formula, space group, system, functional, ¹³C hyperfine tensor eigenvalue with the smallest absolute value [MHz], principal ¹³C hyperfine coupling constant of intermediate magnitude [MHz], A(¹³C) principal value (largest in magnitude) [MHz], core polarisation term of the ¹³C isotropic HFCC [MHz]
C, Fd-3m, "Be–vacancy complex (Be_C–V_C), charge -2, spin 1, about C3v symmetry, nucleus: C with 3 C at 1.51 to 1.52 Å, with the most spin, mean of 3 alike", HSE06, 105, 105, 183, -28.9